ScGaAl [P4/nmm]
functional: r²SCAN
ΔEf: -0.55 eV per atom

FeCd2Ag [P4/mmm], biaxially strained by +3% in the (001) plane, cell otherwise fixed
functional: PBEsol
remark: without LO-TO splitting
highest optical phonon frequency at Γ: 180 cm⁻¹